{"compound": "non-polar orthorhombic (Pbcn) Hf0.5Zr0.5O2 with Ba on 6.25% of the cation sites and Ta on 12.5% of the cation sites", "system": "stress-free, one quasi-random Hf13Zr13Ta4Ba2O64 cell", "method": "r²SCAN+rVV10", "ECN of Ba": 7.1, "mean bond length of barium atoms [Å]": 2.573, "ECN of O": 2.7, "mean bond length of oxygen atoms [Å]": 2.078}
{"compound": "(Ba, Nb) co-doped monoclinic Hf0.5Zr0.5O2 (P21/c) with 6.25% Ba and 12.5% Nb on the cation sites", "system": "zero stress, one Hf13Zr13Nb4Ba2O64 special quasirandom structure (SQS)", "method": "r²SCAN+rVV10", "remark": "the monoclinic phase is strongly distorted", "ECN of Ba": 7.2, "mean bond length of barium atoms [Å]": 2.529, "ECN of O": 3.0, "mean bond length of oxygen atoms [Å]": 2.109}